Simulation summary

We ran RPBE//rev-vdW-DF2 on the reaction Ru(hfac)2(CO)2* → Ru(hfac)2(CO)* + CO* on Ru(0001) precovered with 13.2 Al per nm² (1.59 nm² cell, hfac: hexafluoroacetylacetonate) (remark: the surface itself rearranges; the search may have missed a lower arrangement of the layer; it binds differently on the clean surface) and found that its ΔE_TS relative to the clean surface (gas-phase reference for both) is -0.06 eV. When the reaction CH* → C* + H* on Rh(211) precovered with 5.6 C per nm² (1.07 nm² cell) is calculated with RPBE//rev-vdW-DF2 (remark: the layer has a lower arrangement that the search missed; the surface itself rearranges; counts from the reactant's rearranged layer), the ΔE_TS relative to the clean surface (gas-phase reference for both) is 0.53 eV.